Computed values

r2SCAN+U predicts that CrWMoO6 (P-31c) has a C11 of 365 GPa, a C12 of 152 GPa, a C13 of 143 GPa, a C33 of 225 GPa, a C44 of 123 GPa and a C15 of 17.4 GPa. r²SCAN gives Ga8FeTb2 (P4/mmm) a C11 of 157 GPa, a C12 of 29.9 GPa, a C13 of 46.1 GPa, a C33 of 157 GPa, a C44 of 51.6 GPa and a C66 of 46.8 GPa. r²SCAN gives IrCoYB2 (I-4m2) a C11 of 335 GPa, a C12 of 119 GPa, a C13 of 65.9 GPa, a C33 of 187 GPa, a C44 of 92.3 GPa and a C66 of 168 GPa. r²SCAN gives KAsO3 (P-1) a C45 of 2.9 GPa, a C46 of -1.2 GPa and a C56 of -1.7 GPa. r²SCAN predicts that NiZr2Si2 (C2/m) has a C44 of 111 GPa, a C55 of 98.5 GPa, a C66 of 105 GPa, a C15 of -13.5 GPa, a C25 of 11.6 GPa and a C35 of 9.1 GPa. r²SCAN predicts that Al10Mn2La (Cmcm) has a C44 of 58.3 GPa, a C55 of 55.2 GPa and a C66 of 50.7 GPa. r²SCAN gives pyrochlore Hf2La2O7 (Fd-3m) a C11 of 292 GPa, a C12 of 117 GPa and a C44 of 99.9 GPa. r2SCAN+rVV10 predicts that InScZnSe3 (Cmcm) has a C44 of 5.2 GPa, a C55 of 29.9 GPa and a C66 of 23.0 GPa. r²SCAN predicts that CoFe6Ge (R-3m) has a C11 of 302 GPa, a C12 of 119 GPa, a C13 of 84.5 GPa, a C33 of 345 GPa, a C44 of 60.3 GPa and a C14 of -44.7 GPa. r²SCAN predicts that ZnCu2Ca2 (C2/c) has a C46 of -0.5 GPa. r²SCAN predicts that NiY4Ge8 (Pmm2) has a C44 of 56.5 GPa, a C55 of 63.3 GPa and a C66 of 64.7 GPa. r²SCAN gives CdMg2O3 (Cc) a C46 of -21.3 GPa. r²SCAN predicts that Zr2TiAg (P4/mmm) has a C11 of 171 GPa, a C12 of 54.0 GPa, a C13 of 91.3 GPa, a C33 of 148 GPa, a C44 of 67.5 GPa and a C66 of 34.1 GPa. r2SCAN+rVV10 predicts that SiTe (Cm) (remark: elastically unstable) has a C46 of 0.0 GPa. r²SCAN gives Ir2CoY8 (C2/m) a C44 of 21.8 GPa, a C55 of 24.5 GPa, a C66 of 17.6 GPa, a C15 of -5.5 GPa, a C25 of 1.6 GPa and a C35 of -0.7 GPa. r²SCAN gives GaRu5Sc4 (P4/mmm) a C11 of 265 GPa, a C12 of 114 GPa, a C13 of 103 GPa, a C33 of 283 GPa, a C44 of 57.6 GPa and a C66 of 63.9 GPa.